Computed values

* P(0001) slab [No. 164], outermost layer P, subsurface P: r2SCAN+rVV10 cleavage energy 17.5 meV/Å², tensile surface stress averaged over directions 0.1 N/m
* YTi2Al4(101) slab [No. 139], outermost layer 2 Al, subsurface Ti: r²SCAN moment within spheres of topmost atoms (Ti) 1.03 μB
* Al2BiSb(001) slab [No. 122], outermost layer a half-occupied layer of Al, subsurface BiSb, from the bulk band edges: HSE06 electron affinity 3.70 eV
* SrZnSn(PO4)2 [No. 2], La substituting for Sr, growth conditions giving the lowest defect formation energy: r2SCAN with HSE06 band edges formation energy with Fermi level in mid gap 0.67 eV